Simulation summary

MACE-MPA-0 (machine-learned potential) predicts that orthorhombic Y₃Sb₂P [Immm] has an aggregate shear-wave velocity V_S of 2.783 km/s and a Debye temperature (elastic) of 304.6 K.
SevenNet-0+D3(BJ) (machine-learned potential) gives Li3PSeS3 [Cm] an aggregate shear-wave velocity V_S of 1.560 km/s and a Debye temperature (elastic) of 196.3 K.
SevenNet-l3i5 (machine-learned potential) predicts that tetragonal Au₃Pd₅ [I4/mmm] has an aggregate shear-wave velocity V_S of 1.747 km/s and a Debye temperature (elastic) of 231.0 K.
PET-OMat-S (machine-learned potential) predicts that cubic Rh₂FeMn [Fm-3m] has an aggregate shear-wave velocity V_S of 2.964 km/s and a Debye temperature (elastic) of 410.5 K.
MACE-MPA-0 (machine-learned potential) gives monoclinic W₃TaGe₄Si₄ [Cm] an aggregate shear-wave velocity V_S of 3.657 km/s and a Debye temperature (elastic) of 492.9 K.
PET-OMat-S (machine-learned potential) predicts that monoclinic HgZn₂Cd₉S₁₂ [Cm] has an aggregate shear-wave velocity V_S of 1.994 km/s and a Debye temperature (elastic) of 227.6 K.
PET-MAD-S 1.6 (machine-learned potential) predicts that trigonal Ga₇AlAs₄Sb₄ [P3m1] has an aggregate shear-wave velocity V_S of 2.558 km/s and a Debye temperature (elastic) of 285.6 K.
MACE-MPA-0 (machine-learned potential) predicts that monoclinic PdNiPt₆Si₈ [Pm] has an aggregate shear-wave velocity V_S of 2.481 km/s and a Debye temperature (elastic) of 337.6 K.